First-principles data

transition-state theory on HSE06-D3(BJ)//r2SCAN+rVV10 gives the etch step (*Si)SiHF2 + HF(g) + H2O(g) → *SiH + H2O(g) + SiHF3(g) (HF breaking the last Si-Si back bond, with H2O as the proton's relay) on mono-H-terminated Si(111), one H per top-layer Si (cell area 1.15 nm²) (remark: r2SCAN+rVV10 missed its lab check on barriers) a log10 of the rate constant of crossing the barrier in s⁻¹ (from the adsorbed state, 25 °C) of -7.1, a log10 of the rate constant of crossing the barrier in s⁻¹ (from the adsorbed state, 250 °C) of 0.5 and a log10 of the rate constant of crossing the barrier in s⁻¹ (from the adsorbed state, 600 °C) of 4.5.
transition-state theory on RPBE//r2SCAN+rVV10 predicts that the reaction O-MoCl4* + AlHMe2 → O-MoHCl3* + AlMe2Cl (ligand swap with a co-reactant; following O-H* + MoCl5 → O-MoCl4* + HCl; the grafted Mo is bonded to one O of the surface) on α-cristobalite SiO2(101) with 4.9 single silanols per nm² (1.63 nm² cell) (remark: not checked against measurements; a lower path may exist; the products lie above the transition state) has a log10 of the rate constant of crossing the barrier in s⁻¹ (from the adsorbed state, 100 °C) of 10.6, a log10 of the rate constant of crossing the barrier in s⁻¹ (from the adsorbed state, 200 °C) of 10.9, a log10 of the rate constant of crossing the barrier in s⁻¹ (from the adsorbed state, 300 °C) of 11.2 and a log10 of the rate constant of crossing the barrier in s⁻¹ (from the adsorbed state, 400 °C) of 11.4.
transition-state theory on rev-vdW-DF2//r2SCAN+rVV10 predicts that the reaction AsH2C(CH3)3(g) → AsHC(CH3)3* + H* (dissociative adsorption) at the two atoms of one dimer (bare Ge and bare Ge) on clean Si(001)-(2×1) surface (surface supercell of 2.36 nm²) (remark: r2SCAN+rVV10 missed its lab check on barriers) has a log10 of the rate constant of crossing the barrier in s⁻¹ (from the adsorbed state, 400 °C) of 7.4, a log10 of the rate constant of crossing the barrier in s⁻¹ (from the adsorbed state, 600 °C) of 8.7, a log10 of the rate constant of crossing the barrier in s⁻¹ (from the adsorbed state, 800 °C) of 9.4 and a log10 of the rate constant of crossing the barrier in s⁻¹ (from the adsorbed state, 1000 °C) of 10.0.